Computed values

With v2-sregTM, we obtain for Ta2BaSe6 (space group P-31m, #162) a calculated smallest direct gap of 1.214 eV.
With r2SCAN, we obtain for Cu2LiBa (space group R3m, #160) a resistivity times mean free path, ρλ (in the basal plane) of 14.55 10⁻¹⁶ Ω m² and a resistivity times mean free path, ρλ (along c) of 33.83 10⁻¹⁶ Ω m².
With r2SCAN, we obtain for TiZnGa2 (space group P4/mmm) a volume of 14.8 Å³/atom.
With PBEsol, we obtain for Ni4ZrHfB4 (space group Cmmm, #65) a density of states within about 0.2 eV of the Fermi level of 0.538 states/eV per atom.
With r2SCAN+SOC, we obtain for Ca2Ga3Al (space group Cm) a volume of 21.3 Å³/atom.
Calculations on ZrSn2N4 (space group R3m) with LDA yield an energy of formation of -0.65 eV/atom.
Calculations on CuNiMg (space group Imma, #74) with PET-OMat-S (machine-learned potential) yield a shear modulus (Hill average) of 51.36 GPa, a Young's modulus (Hill average) of 133.4 GPa, a Poisson's ratio (Hill average) of 0.299, a longitudinal speed of sound in a polycrystal of 5.503 km/s, a transverse speed of sound in a polycrystal of 2.947 km/s and an elastic Debye temperature of 409.3 K.
With r2SCAN, we obtain for ordered Zr2Ge0.5Si0.5 (space group I422, #97) (-4.5% (100) biaxial strain, out-of-plane dimension fixed) a calculated band gap of 0.00 eV.
With r2SCAN, we obtain for Sr4SeS2Te (space group Pmmm, #47) an energy of formation of -2.29 eV/atom.
With PET-OMat-S (machine-learned potential), we obtain for GaLiNiBa (space group R3m, #160) a bulk modulus of 36 GPa.
With BEEF-vdW, we obtain for CaZnGa2Al (space group I-4m2) (+3% biaxial strain in the (001) plane, other dimensions held) a calculated band gap of 0.00 eV.
Calculations on Al2In2PSbAs2 (space group Pm, #6) with LDA (remark: doubtful: it includes the strain energy of another functional's geometry) yield an energy of mixing from In2Al2PAs3 and In2Al2PSb3 in the Pmm2 structure of 16.09 meV/atom.
Calculations on PdIr2Ge3 (space group P4/mmm, #123) with r2SCAN yield a density of states within about 0.2 eV of the Fermi level of 0.684 states/eV per atom, a Drude plasma energy (mean over directions) of 4.975 eV, a Drude plasma energy (in the basal plane) of 4.826 eV, a Drude plasma energy (along c) of 5.261 eV, a resistivity times mean free path, ρλ (mean over directions) of 10.77 10⁻¹⁶ Ω m² and a resistivity times mean free path, ρλ (in the basal plane) of 11.68 10⁻¹⁶ Ω m².
With PBEsol, we obtain for InGa5As6 (space group Pmm2) (on the lattice of InGa5P6) a calculated smallest direct gap of 0.923 eV.
With HSE06, we obtain for AgY4La (space group P4/mmm, #123) an elastic constant C33 of 52.58 GPa, an elastic constant C44 of 28.38 GPa, a Poisson's ratio (Hill average) of 0.275, a longitudinal speed of sound in a polycrystal of 3.543 km/s, a transverse speed of sound in a polycrystal of 1.974 km/s and an elastic Debye temperature of 206.8 K.
With LDA, we obtain for SnCu2S3 (space group Imm2, #44) (at a pressure of 12 GPa) a lowest optical phonon at the zone centre (negative if imaginary) of 49.87 cm⁻¹.
With PBEsol, we obtain for BiNi3 (space group Fmmm, #69) a density of states within about 0.4 eV of the Fermi level of 0.992 states/eV per atom and a highest zone-centre vibration of the computed cell of 233.8 cm⁻¹.
Calculations on Rh3V (space group Pm-3m, #221) ([001] axis strained uniaxially by -1.2%) with HISS yield a calculated band gap of 0.00 eV.
With WC, we obtain for CoNi2Ga (space group P4/mmm) (-1% uniaxial strain along [001]) a net moment of 0.48 μB/atom.
Calculations on GaSnAgF6 (space group P3, #143) (biaxially strained by +3% in the (0001) plane) with PBEsol+D3(BJ) (remark: doubtful: this method may have relaxed the cell to another structure than the given one) yield a calculated smallest direct gap of 3.494 eV.
Calculations on ordered AlP0.25As0.75 (space group C2/m, #12) with AM05 yield a calculated band gap of 0.00 eV.
Calculations on Sn3TiS6Te2 (space group P3m1, #156) ([11-20] axis strained uniaxially by -1.5%) with rVV10 (remark: without LO-TO splitting) yield a top optical phonon of 326 cm-1.
With HISS, we obtain for NiPt5 (space group P4/mmm, #123) (remark: doubtful) a net moment of 0.62 μB/atom.
With HISS, we obtain for AlCu2 (space group Fm-3m, #225) (in the unit cell of Au2Al) a density of states within about 0.2 eV of the Fermi level of 0.385 states/eV per atom and a mean Fermi velocity of 12.09 10⁵ m/s.
Calculations on Mg4Cd2TeSe5 (space group P1) with r2SCAN yield a density of 4.141 g/cm³, a mean distance to the nearest neighbour of 2.604 Å, a lattice constant a of 7.012 Å, a lattice constant b of 7.459 Å, a lattice constant c of 7.471 Å and a mean distance from Te to its 4 nearest neighbours of 2.785 Å.
Calculations on MgSc2Ir (space group P4/mmm) (on the lattice of MgSc2Ni) with r2SCAN (remark: doubtful) yield a mean Fermi velocity of 2.726 10⁵ m/s.
With PBEsol, we obtain for Hf2Si3C5 (space group I-4m2, #119) a volume of 12.3 Å³/atom.
Calculations on InCdAsS (space group R3m, #160) with mBJ yield a hole mass (harmonic mean over directions) of 0.223 m_e.
Calculations on RhRuSrSi2 (space group I-4m2, #119) with PET-OMat-S (machine-learned potential) yield an elastic constant C44 of 66.01 GPa, a Poisson's ratio (Hill average) of 0.187, a longitudinal speed of sound in a polycrystal of 5.227 km/s, a transverse speed of sound in a polycrystal of 3.243 km/s and an elastic Debye temperature of 403.9 K.
Calculations on Bi2Sr3O8 (space group R-3m, #166) with PBEsol (remark: without LO-TO splitting) yield a top optical phonon of 716 cm-1.
Calculations on In6P5N (space group C222, #21) with r2SCAN yield an energy of formation of -0.27 eV/atom.
With r2SCAN, we obtain for In2Na2S3Se (space group C2, #5) (remark: without LO-TO splitting) a top optical phonon of 330 cm-1.